1. Ru2HgSi [P4/mmm, #123], +2.4% axial strain in the [110] direction: LAK computed band gap E_g 0.00 eV
2. Ga4Te2SeS [P3m1, #156]: GW (G0W0 from PBE) computed band gap E_g 0.50 eV